Relaxed structures from a DFT study of interstitial N at the threading edge (a-type) dislocation in GaN (P63mc)

They can include metastable forms and reference structures, such as a clean host or a free molecule. Learned potentials proposed many of the starting structures, and made any amorphous part.

The defect in the dipole's cell (Ga340N341, charge +3), relaxed in r2SCAN:
681
Lattice="27.1054 0 -0.0001 1.511 27.6512 -0.0001 0 0 10.3674" pbc="T T T"
Ga 12.82 1.768 0
Ga 26.247 1.754 0
Ga 2.558 1.935 0
Ga 9.423 1.946 0
Ga 5.995 2.101 0.003
Ga 0.708 4.493 0
Ga 11.264 4.529 0
Ga 4.144 4.694 0.019
Ga 7.841 4.713 0.02
Ga 27.195 10.041 0.001
Ga 11.899 10.13 0.001
Ga 2.995 10.411 0.002
Ga 8.991 10.457 0.003
Ga 5.992 10.658 0.021
Ga 10.532 13.134 -0.001
Ga 4.449 13.298 0.006
Ga 7.521 13.32 0.006
Ga 2.899 15.985 0.001
Ga 9.05 16.028 0.001
Ga 5.972 16.073 0.001
Ga 19.594 18.02 0.005
Ga 22.47 18.037 0.004
Ga 16.683 18.414 0.002
Ga 25.376 18.477 0.002
Ga 13.675 18.606 0
Ga 1.295 18.689 0.001
Ga 4.388 18.806 0
Ga 7.508 18.826 0
Ga 10.615 18.754 0
Ga 18.555 21.172 0.028
Ga 23.502 21.198 0.027
Ga 15.469 21.303 0
Ga 26.603 21.354 0.001
Ga 21.03 23.632 0.023
Ga 17.487 23.925 0.006
Ga 24.582 23.945 0.007
Ga 14.119 24.093 0
Ga 27.972 24.119 0.001
Ga 19.348 26.477 0.001
Ga 22.715 26.479 0.001
Ga 15.93 26.671 0.002
Ga 26.149 26.675 0.002
Ga 12.546 26.846 0
Ga 2.45 26.851 0.001
Ga 5.836 26.993 0
Ga 9.175 26.991 0
Ga 4.615 7.894 0.1
Ga 7.382 7.92 0.103
N 19.524 7.007 1.948
N 22.736 7.029 1.949
N 16.319 7.072 1.949
N 2.115 7.361 1.945
N 9.868 7.414 1.945
N 5.211 7.796 1.925
N 6.782 7.809 1.926
N 17.976 9.814 1.939
N 21.079 9.778 1.938
N 24.175 9.856 1.939
N 14.902 9.951 1.942
N 27.218 10.049 1.942
N 11.871 10.14 1.944
N 3.041 10.376 1.926
N 8.94 10.421 1.927
N 5.989 10.656 1.927
N 19.526 12.561 1.929
N 22.575 12.582 1.929
N 16.502 12.704 1.935
N 25.584 12.774 1.935
N 13.507 12.912 1.94
N 1.437 13.066 1.935
N 10.533 13.136 1.937
N 4.438 13.298 1.935
N 7.527 13.319 1.935
N 21.038 15.293 1.91
N 18.047 15.433 1.926
N 24.023 15.476 1.926
N 15.081 15.682 1.939
N 26.976 15.782 1.937
N 12.087 15.88 1.939
N 2.887 15.993 1.938
N 9.059 16.035 1.939
N 5.971 16.073 1.939
N 19.581 18.105 1.902
N 22.479 18.122 1.9
N 16.687 18.44 1.94
N 25.369 18.499 1.938
N 13.678 18.622 1.942
N 1.291 18.699 1.941
N 4.387 18.806 1.943
N 7.511 18.826 1.943
N 10.62 18.761 1.942
N 19.521 1.525 1.963
N 16.193 1.583 1.964
N 22.855 1.57 1.964
N 12.816 1.748 1.964
N 26.252 1.728 1.964
N 2.562 1.911 1.967
N 9.419 1.927 1.967
N 5.994 2.089 1.979
N 17.881 4.275 1.957
N 21.164 4.261 1.956
N 24.472 4.333 1.959
N 14.585 4.369 1.959
N 0.734 4.496 1.966
N 11.237 4.536 1.967
N 4.173 4.703 1.985
N 7.812 4.723 1.986
N 25.964 7.142 1.951
N 13.111 7.21 1.952
N 18.563 21.152 1.961
N 23.49 21.174 1.959
N 15.467 21.305 1.954
N 26.603 21.348 1.954
N 2.692 21.491 1.951
N 9.11 21.544 1.95
N 12.301 21.454 1.951
N 5.903 21.558 1.95
N 21.03 23.616 1.995
N 17.498 23.886 1.972
N 24.571 23.901 1.972
N 14.124 24.069 1.961
N 27.968 24.089 1.96
N 4.204 24.231 1.958
N 10.802 24.218 1.959
N 7.507 24.276 1.958
N 19.35 26.45 1.973
N 22.714 26.45 1.973
N 15.935 26.638 1.966
N 26.145 26.638 1.966
N 2.447 26.819 1.963
N 12.549 26.82 1.963
N 5.833 26.973 1.966
N 9.178 26.973 1.966
Ga 19.881 19.921 2.496
Ga 22.174 19.939 2.492
Ga 17.852 0.666 2.591
Ga 21.19 0.664 2.591
Ga 14.473 0.826 2.593
Ga 24.582 0.823 2.593
Ga 0.885 0.998 2.595
Ga 11.087 1.001 2.595
Ga 4.306 1.165 2.596
Ga 7.682 1.167 2.596
Ga 16.222 3.431 2.59
Ga 19.52 3.374 2.59
Ga 22.825 3.416 2.59
Ga 12.889 3.582 2.594
Ga 26.176 3.559 2.595
Ga 2.47 3.733 2.607
Ga 9.51 3.752 2.606
Ga 5.995 3.947 2.619
Ga 17.909 6.118 2.588
Ga 21.133 6.102 2.588
Ga 14.69 6.21 2.589
Ga 24.368 6.17 2.589
Ga 0.516 6.321 2.597
Ga 11.46 6.367 2.596
Ga 3.777 6.484 2.626
Ga 8.214 6.507 2.626
Ga 19.519 8.845 2.587
Ga 16.403 8.912 2.589
Ga 22.648 8.865 2.589
Ga 25.754 8.978 2.594
Ga 13.327 9.054 2.594
Ga 1.694 9.189 2.606
Ga 10.299 9.25 2.606
Ga 4.603 9.595 2.637
Ga 7.389 9.615 2.637
Ga 17.979 11.645 2.587
Ga 21.057 11.605 2.586
Ga 24.13 11.687 2.588
Ga 14.946 11.796 2.589
Ga 27.15 11.897 2.592
Ga 11.95 11.999 2.592
Ga 3.004 12.215 2.6
Ga 8.979 12.26 2.6
Ga 5.989 12.436 2.61
Ga 19.509 14.372 2.583
Ga 22.576 14.394 2.584
Ga 16.495 14.535 2.586
Ga 25.586 14.606 2.587
Ga 13.522 14.764 2.588
Ga 1.44 14.905 2.591
Ga 10.531 14.976 2.591
Ga 4.448 15.114 2.596
Ga 7.51 15.136 2.596
Ga 21.036 17.075 2.58
Ga 18.042 17.247 2.584
Ga 24.028 17.29 2.583
Ga 15.117 17.528 2.588
Ga 26.95 17.62 2.59
Ga 12.108 17.72 2.589
Ga 2.869 17.821 2.592
Ga 5.956 17.901 2.592
Ga 9.051 17.864 2.591
Ga 16.943 20.262 2.606
Ga 25.12 20.315 2.606
Ga 1.14 20.524 2.59
Ga 13.834 20.455 2.589
Ga 4.318 20.636 2.589
Ga 10.682 20.593 2.588
Ga 7.505 20.657 2.588
Ga 19.143 22.925 2.602
Ga 22.92 22.944 2.602
Ga 15.743 23.127 2.588
Ga 26.335 23.166 2.588
Ga 2.572 23.319 2.588
Ga 12.423 23.285 2.587
Ga 5.868 23.39 2.588
Ga 9.141 23.377 2.588
Ga 21.03 25.535 2.59
Ga 17.593 25.722 2.595
Ga 24.477 25.735 2.595
Ga 14.2 25.901 2.592
Ga 27.89 25.917 2.592
Ga 4.17 26.066 2.591
Ga 7.506 26.113 2.591
Ga 10.835 26.055 2.591
N 17.911 6.123 4.541
N 21.129 6.11 4.541
N 14.707 6.214 4.541
N 24.352 6.179 4.541
N 0.456 6.324 4.543
N 11.524 6.365 4.544
N 3.571 6.492 4.538
N 8.427 6.513 4.537
N 19.517 8.84 4.532
N 16.402 8.903 4.532
N 22.646 8.86 4.532
N 13.337 9.038 4.535
N 25.746 8.966 4.533
N 1.67 9.164 4.538
N 10.325 9.22 4.54
N 4.543 9.539 4.526
N 7.45 9.557 4.527
N 17.968 11.629 4.525
N 21.058 11.594 4.525
N 24.143 11.671 4.526
N 14.935 11.778 4.53
N 27.163 11.877 4.532
N 11.938 11.973 4.535
N 3.009 12.191 4.529
N 8.976 12.234 4.53
N 5.99 12.377 4.524
N 19.5 14.349 4.514
N 22.59 14.371 4.514
N 16.49 14.524 4.524
N 25.595 14.595 4.524
N 13.512 14.741 4.532
N 1.45 14.887 4.529
N 10.52 14.956 4.531
N 4.456 15.086 4.528
N 7.5 15.107 4.529
N 21.039 17.016 4.494
N 18.08 17.247 4.511
N 23.996 17.29 4.51
N 15.14 17.514 4.533
N 26.929 17.609 4.531
N 12.114 17.705 4.535
N 2.862 17.807 4.533
N 9.047 17.849 4.534
N 5.951 17.887 4.534
N 20.238 19.865 4.518
N 21.822 19.877 4.517
N 13.89 20.449 4.546
N 28.192 20.521 4.545
N 4.3 20.636 4.542
N 10.696 20.59 4.543
N 7.502 20.657 4.542
N 5.864 23.405 4.548
N 9.142 23.39 4.549
N 17.846 0.69 4.559
N 21.195 0.69 4.559
N 14.469 0.852 4.556
N 24.586 0.854 4.556
N 0.889 1.035 4.558
N 11.082 1.033 4.559
N 4.313 1.208 4.565
N 7.675 1.208 4.565
N 19.519 3.391 4.55
N 22.828 3.438 4.551
N 16.217 3.45 4.551
N 12.886 3.604 4.554
N 26.179 3.586 4.553
N 2.475 3.768 4.567
N 9.507 3.782 4.567
N 5.995 4.027 4.588
N 17.114 20.248 4.556
N 24.953 20.303 4.555
N 19.197 22.936 4.575
N 22.869 22.956 4.573
N 15.771 23.132 4.556
N 26.308 23.175 4.555
N 2.562 23.335 4.55
N 12.432 23.296 4.551
N 21.031 25.565 4.57
N 17.599 25.74 4.562
N 24.471 25.756 4.562
N 14.202 25.924 4.556
N 27.888 25.945 4.556
N 4.172 26.097 4.556
N 7.505 26.139 4.555
N 10.831 26.082 4.556
Ga 4.881 7.716 5.104
Ga 7.115 7.734 5.105
Ga 19.52 1.548 5.182
Ga 16.191 1.607 5.182
Ga 22.856 1.598 5.183
Ga 12.821 1.766 5.184
Ga 26.245 1.751 5.184
Ga 2.554 1.928 5.187
Ga 9.427 1.939 5.187
Ga 5.995 2.106 5.187
Ga 17.883 4.288 5.179
Ga 21.16 4.276 5.179
Ga 24.46 4.348 5.179
Ga 14.597 4.38 5.179
Ga 0.706 4.5 5.18
Ga 11.266 4.536 5.179
Ga 4.124 4.714 5.195
Ga 7.864 4.732 5.195
Ga 19.522 7.01 5.177
Ga 22.717 7.032 5.177
Ga 16.336 7.072 5.176
Ga 25.905 7.142 5.177
Ga 13.171 7.207 5.177
Ga 1.941 7.349 5.192
Ga 10.047 7.399 5.192
Ga 17.974 9.804 5.178
Ga 21.073 9.77 5.178
Ga 24.162 9.848 5.18
Ga 14.914 9.941 5.179
Ga 27.189 10.044 5.183
Ga 11.902 10.131 5.183
Ga 3.002 10.384 5.189
Ga 8.981 10.427 5.189
Ga 5.99 10.595 5.185
Ga 19.518 12.54 5.178
Ga 22.579 12.562 5.178
Ga 16.496 12.69 5.177
Ga 25.588 12.763 5.179
Ga 13.503 12.896 5.179
Ga 1.441 13.063 5.182
Ga 10.533 13.131 5.183
Ga 4.449 13.281 5.187
Ga 7.52 13.302 5.188
Ga 21.038 15.25 5.178
Ga 18.049 15.417 5.175
Ga 24.022 15.462 5.175
Ga 15.075 15.662 5.179
Ga 26.984 15.769 5.181
Ga 12.08 15.866 5.182
Ga 2.897 15.982 5.184
Ga 9.05 16.024 5.184
Ga 5.971 16.067 5.185
Ga 19.64 18.092 5.169
Ga 22.423 18.11 5.169
Ga 16.719 18.413 5.187
Ga 25.341 18.477 5.187
Ga 13.692 18.606 5.184
Ga 1.279 18.688 5.185
Ga 4.382 18.803 5.184
Ga 7.508 18.823 5.183
Ga 10.621 18.752 5.183
Ga 18.818 21.121 5.184
Ga 23.239 21.144 5.182
Ga 15.549 21.295 5.181
Ga 26.524 21.344 5.181
Ga 2.667 21.496 5.181
Ga 9.114 21.548 5.181
Ga 12.327 21.453 5.181
Ga 5.896 21.564 5.181
Ga 21.03 23.694 5.204
Ga 17.51 23.901 5.192
Ga 24.56 23.921 5.192
Ga 14.132 24.083 5.184
Ga 27.959 24.108 5.184
Ga 4.202 24.248 5.182
Ga 10.803 24.231 5.182
Ga 7.506 24.288 5.182
Ga 19.345 26.486 5.186
Ga 22.718 26.488 5.187
Ga 15.936 26.663 5.186
Ga 26.144 26.667 5.186
Ga 2.446 26.844 5.185
Ga 12.55 26.84 5.184
Ga 5.835 26.991 5.184
Ga 9.175 26.989 5.184
N 19.521 1.524 7.147
N 16.194 1.582 7.149
N 22.855 1.569 7.148
N 12.816 1.746 7.148
N 26.251 1.726 7.148
N 17.882 4.274 7.14
N 21.164 4.261 7.14
N 24.472 4.332 7.143
N 14.586 4.368 7.143
N 0.733 4.492 7.148
N 11.239 4.533 7.149
N 19.524 7.007 7.132
N 22.735 7.028 7.133
N 16.32 7.071 7.134
N 25.961 7.141 7.137
N 13.114 7.208 7.138
N 17.976 9.813 7.123
N 21.079 9.777 7.122
N 24.174 9.855 7.124
N 14.902 9.95 7.126
N 27.217 10.048 7.127
N 11.872 10.14 7.13
N 3.038 10.377 7.121
N 8.941 10.421 7.121
N 5.988 10.66 7.103
N 19.526 12.558 7.113
N 22.575 12.579 7.113
N 16.502 12.701 7.118
N 25.585 12.771 7.118
N 13.507 12.911 7.124
N 1.437 13.066 7.12
N 10.534 13.136 7.122
N 4.438 13.3 7.117
N 7.527 13.321 7.118
N 21.038 15.287 7.1
N 18.045 15.426 7.108
N 24.025 15.468 7.108
N 15.08 15.681 7.123
N 26.977 15.781 7.121
N 12.087 15.88 7.123
N 2.887 15.994 7.121
N 9.059 16.036 7.122
N 5.971 16.075 7.123
N 19.572 18.102 7.09
N 22.49 18.119 7.089
N 16.684 18.435 7.123
N 25.373 18.493 7.122
N 13.677 18.622 7.125
N 1.292 18.698 7.124
N 4.387 18.807 7.126
N 7.511 18.827 7.126
N 10.62 18.761 7.125
N 18.594 21.13 7.125
N 23.459 21.151 7.124
N 15.47 21.307 7.127
N 26.6 21.35 7.126
N 2.692 21.492 7.131
N 9.11 21.544 7.132
N 12.302 21.455 7.131
N 5.903 21.559 7.132
N 14.124 24.069 7.144
N 27.968 24.088 7.143
N 4.204 24.231 7.142
N 10.802 24.218 7.142
N 7.507 24.276 7.142
N 15.936 26.636 7.149
N 26.144 26.636 7.149
N 2.447 26.82 7.147
N 12.549 26.821 7.147
N 5.833 26.973 7.15
N 2.563 1.915 7.154
N 9.418 1.93 7.155
N 5.994 2.089 7.163
N 4.172 4.711 7.167
N 7.813 4.731 7.167
N 2.109 7.355 7.153
N 9.875 7.408 7.154
N 5.215 7.8 7.154
N 6.777 7.812 7.154
N 21.03 23.611 7.183
N 17.499 23.877 7.155
N 24.57 23.893 7.154
N 19.351 26.447 7.158
N 22.712 26.447 7.158
N 9.178 26.973 7.15
Ga 21.036 17.075 7.742
Ga 19.893 19.9 7.682
Ga 22.164 19.916 7.679
Ga 17.852 0.663 7.776
Ga 21.189 0.662 7.776
Ga 14.473 0.824 7.776
Ga 24.582 0.821 7.776
Ga 0.886 1.001 7.778
Ga 11.086 1.004 7.778
Ga 4.306 1.167 7.777
Ga 7.682 1.169 7.777
Ga 16.221 3.43 7.774
Ga 19.52 3.373 7.773
Ga 22.825 3.415 7.774
Ga 12.887 3.582 7.775
Ga 26.178 3.558 7.775
Ga 2.478 3.745 7.782
Ga 9.502 3.764 7.782
Ga 5.995 3.953 7.784
Ga 17.909 6.117 7.771
Ga 21.133 6.101 7.771
Ga 14.689 6.21 7.771
Ga 24.369 6.17 7.771
Ga 0.522 6.32 7.764
Ga 11.454 6.366 7.763
Ga 3.832 6.525 7.766
Ga 8.16 6.547 7.767
Ga 19.519 8.844 7.771
Ga 16.403 8.911 7.773
Ga 22.648 8.864 7.772
Ga 25.754 8.975 7.775
Ga 13.327 9.052 7.774
Ga 1.696 9.183 7.778
Ga 10.297 9.244 7.778
Ga 4.61 9.556 7.753
Ga 7.381 9.575 7.752
Ga 17.978 11.643 7.77
Ga 21.057 11.603 7.769
Ga 24.132 11.685 7.771
Ga 14.945 11.794 7.771
Ga 27.152 11.895 7.773
Ga 11.948 11.997 7.773
Ga 3.007 12.211 7.772
Ga 8.976 12.256 7.772
Ga 5.989 12.43 7.777
Ga 19.507 14.37 7.766
Ga 22.579 14.391 7.766
Ga 16.493 14.532 7.767
Ga 25.589 14.602 7.767
Ga 13.52 14.763 7.771
Ga 1.442 14.903 7.772
Ga 10.53 14.976 7.773
Ga 4.448 15.114 7.777
Ga 7.51 15.136 7.776
Ga 18.038 17.238 7.758
Ga 24.033 17.28 7.758
Ga 15.114 17.527 7.772
Ga 26.953 17.618 7.773
Ga 12.107 17.72 7.772
Ga 2.87 17.821 7.774
Ga 5.956 17.901 7.774
Ga 9.051 17.864 7.773
Ga 16.941 20.261 7.762
Ga 25.122 20.314 7.762
Ga 1.141 20.525 7.766
Ga 13.834 20.456 7.765
Ga 4.318 20.636 7.769
Ga 10.681 20.594 7.769
Ga 7.505 20.658 7.77
Ga 19.134 22.912 7.792
Ga 22.929 22.931 7.791
Ga 15.74 23.126 7.772
Ga 26.338 23.165 7.772
Ga 2.573 23.319 7.77
Ga 12.422 23.285 7.77
Ga 5.868 23.391 7.771
Ga 9.141 23.377 7.771
Ga 21.03 25.527 7.784
Ga 17.593 25.718 7.775
Ga 24.477 25.731 7.775
Ga 14.199 25.901 7.774
Ga 27.891 25.918 7.775
Ga 4.17 26.066 7.774
Ga 7.506 26.114 7.774
Ga 10.834 26.055 7.774
N 17.848 0.684 9.743
N 21.193 0.685 9.743
N 14.467 0.857 9.739
N 24.588 0.859 9.739
N 0.893 1.043 9.741
N 11.078 1.041 9.742
N 4.314 1.212 9.748
N 7.674 1.211 9.748
N 16.217 3.449 9.735
N 19.519 3.39 9.734
N 22.828 3.438 9.735
N 12.883 3.606 9.737
N 26.182 3.588 9.737
N 2.487 3.786 9.749
N 9.494 3.801 9.749
N 17.91 6.123 9.725
N 21.13 6.11 9.725
N 14.702 6.213 9.725
N 24.356 6.178 9.725
N 0.466 6.314 9.719
N 11.513 6.354 9.719
N 3.687 6.505 9.722
N 8.303 6.527 9.723
N 19.517 8.841 9.716
N 16.399 8.902 9.716
N 22.648 8.861 9.716
N 13.328 9.034 9.718
N 25.755 8.964 9.716
N 1.693 9.162 9.721
N 10.305 9.22 9.722
N 4.588 9.562 9.693
N 7.412 9.587 9.693
N 17.967 11.63 9.709
N 21.059 11.595 9.709
N 24.146 11.671 9.71
N 14.93 11.773 9.713
N 27.173 11.871 9.715
N 11.93 11.969 9.718
N 3.02 12.195 9.706
N 8.968 12.241 9.707
N 5.991 12.402 9.7
N 19.498 14.355 9.699
N 22.593 14.376 9.699
N 16.478 14.515 9.706
N 25.609 14.583 9.706
N 13.504 14.736 9.715
N 1.459 14.882 9.711
N 10.515 14.954 9.714
N 4.458 15.093 9.71
N 7.501 15.115 9.711
N 21.038 17.039 9.668
N 18.039 17.23 9.69
N 24.037 17.273 9.69
N 15.117 17.506 9.717
N 26.953 17.6 9.715
N 12.102 17.702 9.718
N 2.873 17.806 9.716
N 5.954 17.89 9.717
N 9.044 17.85 9.717
N 16.969 20.251 9.72
N 25.099 20.307 9.718
N 13.84 20.448 9.724
N 1.135 20.522 9.723
N 4.315 20.638 9.724
N 10.681 20.591 9.724
N 7.502 20.659 9.724
N 15.748 23.139 9.742
N 26.331 23.182 9.741
N 2.571 23.339 9.734
N 12.423 23.3 9.735
N 5.867 23.408 9.732
N 9.14 23.393 9.732
N 17.59 25.753 9.742
N 24.48 25.77 9.741
N 14.196 25.932 9.739
N 27.893 25.954 9.739
N 4.174 26.101 9.739
N 7.505 26.142 9.738
N 10.828 26.086 9.739
N 5.994 4.026 9.766
N 19.901 19.909 9.806
N 22.165 19.923 9.803
N 19.136 22.931 9.759
N 22.927 22.953 9.758
N 21.031 25.533 9.76
N 21.03 20.476 10.265
Ga 19.52 1.546 10.366
Ga 16.192 1.605 10.366
Ga 22.855 1.596 10.366
Ga 17.883 4.287 10.362
Ga 21.16 4.275 10.362
Ga 24.46 4.347 10.363
Ga 14.596 4.378 10.363
Ga 19.522 7.01 10.36
Ga 22.718 7.032 10.36
Ga 16.335 7.071 10.36
Ga 25.906 7.141 10.362
Ga 13.17 7.204 10.361
Ga 1.915 7.342 10.364
Ga 10.075 7.396 10.364
Ga 17.973 9.803 10.361
Ga 21.074 9.77 10.361
Ga 24.166 9.847 10.363
Ga 14.909 9.938 10.363
Ga 19.518 12.54 10.361
Ga 22.581 12.562 10.362
Ga 16.491 12.683 10.362
Ga 25.595 12.755 10.363
Ga 13.499 12.892 10.363
Ga 1.444 13.063 10.365
Ga 21.039 15.252 10.358
Ga 18.031 15.402 10.362
Ga 24.042 15.446 10.363
Ga 15.065 15.657 10.363
Ga 26.994 15.764 10.364
Ga 12.076 15.864 10.365
Ga 2.692 21.501 10.366
Ga 12.3 21.458 10.366
Ga 5.902 21.567 10.365
Ga 9.108 21.55 10.365
Ga 10.799 24.235 10.366
Ga 4.207 24.252 10.366
Ga 7.506 24.291 10.366
